## LaRhNiGa2 [P4/nmm], (100) surface, 6.4 Å film
BEEF-vdW results
work function Φ: 3.9 eV

## CoGe (cobalt monogermanide) [Pnma], (001)-oriented surface, 6.0 Å thick film
DFT-LDA results
work function Φ: 4.6 eV

## Ca2Sc2Sb2P [I4/mmm], (100)-oriented surface, 9.7 Å thick film
r²SCAN results
work function Φ: 3.0 eV

## Nb3Cr [Fm-3m], (110) surface, 11.2 Å film
r²SCAN results
work function Φ: 4.5 eV

## BaSrF2 [R-3m], (11-20) surface, 11.0 Å film
DFT-LDA results
work function Φ: 2.4 eV

## TiNiAl2 [Cmcm], (001) surface, 15.6 Å film
r2SCAN+rVV10 results
work function Φ: 4.1 eV

## Ca2RhIn3 [P6_3/mmc], (10-10)-oriented surface, 5.1 Å thick film
r²SCAN results
work function Φ: 3.1 eV

## CeAl2Ge2 [P-3m1], (10-11)-oriented surface, 9.7 Å thick film
r²SCAN results
remark: doubtful
work function Φ: 3.6 eV

## ordered Ta0.2Nb0.8Ru [P4/m], (110)-oriented surface, 10.1 Å thick film
HSE results
work function Φ: 4.0 eV

## HfPd5Cu2 [I4/mmm], (100) surface, 8.0 Å film
HSE results
work function Φ: 4.4 eV

## Ti2MnTe6 [C2/m], two-dimensional structure, 1L
r2SCAN+rVV10 results
work function Φ: 5.0 eV

## Ag3Sn [Imm2], (100)-oriented surface, 9.4 Å thick film
HISS results
work function Φ: 4.3 eV

## SrPd2InSi [P4/nmm], (100) surface, 8.7 Å film
GGA-PBEsol results
work function Φ: 3.7 eV

## Y4CuIn [P2_1/m], (110)-oriented surface, 8.3 Å thick film
HSE results
remark: doubtful: the cells may differ in a second way, such as a distortion that only some of them made, so their differences needn't come from the stated change
work function Φ: 3.3 eV

## 4H hexagonal silver, (10-11)-oriented surface, 4.2 Å thick film
HSE results
work function Φ: 4.5 eV
experiment: Ag (Fm-3m): work function 4.52 eV

## Mg2La3In [P4/mmm], (110)-oriented surface, 5.5 Å thick film
HISS results
work function Φ: 3.4 eV

## AcFBrI, O atom occupying a F lattice site (O_F) in a sheet, 1/9 substitution
GGA-PBEsol results
remark: doubtful
work function Φ: 6.8 eV

## Y5PtTe4 [I4/mmm], (110)-oriented surface, 8.9 Å thick film
vdW-DF-cx results
work function Φ: 3.0 eV

## Fe2Ir5Ni2 [C2/m], (110)-oriented surface, 10.6 Å thick film
HSE results
remark: not the ground state
work function Φ: 4.7 eV

## Ag3In [I4/mmm], (100)-oriented surface, 8.3 Å thick film
HSE results
work function Φ: 4.2 eV

## Fe2Pd7 [Fmmm], (001)-oriented surface, 11.6 Å thick film
HSEsol results
work function Φ: 4.8 eV

## ZrAg5 [P4/mmm], (110) surface, 6.2 Å film
HISS results
work function Φ: 4.0 eV

## AuAg2 [Immm], (100)-oriented surface, 10.0 Å thick film
HSE results
work function Φ: 4.4 eV

## Sc2Ag2Al [Cmmm], (100)-oriented surface, 8.8 Å thick film
r²SCAN results
work function Φ: 3.9 eV